First-principles data

| Compound | Space group | Functional | Result |
|---|---|---|---|
| barium oxalate (BaC2O4) | P-1, no. 2 | r2SCAN | hole effective mass mh* at 26° to the [10−1] axis 1.4 m₀; effective mass of holes at 19° to the ac-plane normal 3.1 m₀; hole effective mass mh* at 15° to the [111] axis 7.6 m₀ |
| SrWO4 | Cmc21 | r2SCAN | number of 5d electrons per tungsten atom in filled states 3.1; band center ε_5d − E_VBM of occupied W states -4.22 eV; number of 2p electrons per oxygen atom in filled states 4.9; band center ε_2p − E_VBM of occupied O states -2.28 eV |
| C13H7ClN2O2 | P-1, no. 2 | r2SCAN+rVV10 | avg. Bader charge (C) 0.34 e; avg. Bader charge (H) 0.10 e; avg. Bader charge (O) -1.20 e; avg. Bader charge (N) -1.28 e; avg. Bader charge (Cl) -0.24 e |
| MnNbB3 | Cmcm, no. 63 | r2SCAN | stiffness matrix element C44 213 GPa; stiffness matrix element C55 237 GPa; stiffness matrix element C66 217 GPa |